Calculated properties

| Crystal | Symmetry | System | Functional | Formation energy [eV/atom] | experimental value |
|---|---|---|---|---|---|
| TlBiZr₂Se₆ | R3̄ | - | DFT-r2SCAN | -1.13 | - |
| Zn16Zr15TiN32 | P3m1 | - | DFT-r2SCAN | -1.11 | - |
| post-perovskite CaSnO₃ | - | - | DFT-r2SCAN | -2.47 | - |
| YRh₃Bi₂ | P6/mmm | - | rev-vdW-DF2 | -0.26 | - |
| BiGaO₃ | R3c | - | DFT-PBEsol | -1.57 | - |
| K6NaGeVO8 | P21 | - | DFT-HSE06 | -1.91 | - |
| VWSe2S2 | P-6m2 | - | r²SCAN+rVV10 | -0.86 | - |
| fcc Nd | Fm3̄m | - | r²SCAN+rVV10 | 0.01 | - |
| SnW₂O₈ | P2/c | - | DFT-r2SCAN | -2.12 | - |
| ordered Ga₀.₇₅Al₁.₂₅O₃ | R3̄ | spin polarization neglected | DFT-HSE06 | -2.68 | - |
| K4MgPtS4 | Pccm | - | DFT-HSE06 | -1.16 | - |
| Cs₂WO₂Cl₄ | Imm2 | - | DFT-r2SCAN | -2.00 | - |
| TlBiS₄ | P4/nbm | - | r²SCAN+rVV10 | -0.29 | - |
| theta-Al₂O₃ | - | - | DFT-r2SCAN | -3.29 | Al2O3 (phase not stated): formation enthalpy = -1676 kJ/mol (298.15 K) |
| Hg₂GeSe₄ | I4̄ | - | r²SCAN+rVV10 | -0.28 | - |
| (Se2S2)(SO3F)2 | P-1 | - | HSE06+D3 | -0.99 | - |
| Mg2IrAg | P63/mmc | - | DFT-r2SCAN | 0.09 | - |
| KNaSi₂O₅ | P2₁/c | - | r²SCAN+rVV10 | -2.78 | - |
| CaAl2SiS6 | P4/ncc | - | DFT-r2SCAN | -1.34 | - |
| CdNiMn₂O₆ | R3 | - | r²SCANh | -1.72 | - |
| Pd₁₂O₆BrCl₁₁ | P2₁ | - | DFT-r2SCAN | -0.60 | - |
| TiNb4MoSn2 | Pm | - | DFT-r2SCAN | -0.22 | - |
| BaMg₂Bi₂ | P3̄m1 | - | DFT-r2SCAN | -0.80 | - |
| SiF | P-3m1 | - | r²SCAN+rVV10 | -1.79 | - |